First-principles data

Q: What does PET-OMAD-S (machine-learned potential) give for cubic Sr in Im-3m, no. 229 (+0.75% biaxial strain in the (111) plane)?
A: The elastic strain energy is 0.602 meV/atom and the average in-plane stress (tensile positive) is 0.253 GPa.

Q: What does DFT-PBEsol give for tetragonal LuMg5 in P4/mmm, no. 123?
A: The reflectivity at 589 nm is 79.31 %, the index of refraction at 589 nm is 1.753, the extinction coefficient at 589 nm is 5.128, the index of refraction at 193 nm is 0.334, the extinction coefficient at 193 nm is 1.408 and the lowest zone-center optical phonon frequency (negative if imaginary) is 86.00 cm^-1.

Task: estimate the DFT-HSE06 result for SnGe4SSe4 in R3m.
Answer: calculated minimum vertical band gap 0.593 eV

Q: What does vdW-DF2 give for orthorhombic ZnPdCoCa2 in Imm2, no. 44?
A: The DOS near EF (about ±0.2 eV) is 0.611 states/eV per atom, the spin polarization around the Fermi energy is -14.25 % and the highest spin moment of any atom is 0.189 μ_B.

Q: What does TASK give for monoclinic Ga3Al3S6TeSe2 in Cm, no. 8 (+1% biaxial strain in the (001) plane)?
A: The electron effective mass m* is 0.45 m₀.

Q: What does DFT-PBEsol give for cubic Zr3Ge in Pm-3n, no. 223 (on the lattice of Nb3Ge)?
A: The average nearest-neighbor distance ⟨dNN⟩ is 2.626 Å and the average distance from the Zr site to its 14 nearest neighbors is 2.965 Å.

Task: estimate the DFT-PBEsol result for MgTaPt6 in P4/mmm.
Answer: calculated bandgap energy 0.0 eV

Task: estimate the PBEsol+DMFT result for FeRhNi6 in Fmmm.
Answer: largest long-lived d-shell local moment in the paramagnetic state 2.530 μ_B and maximum instantaneous local moment of a d shell 2.768 μ_B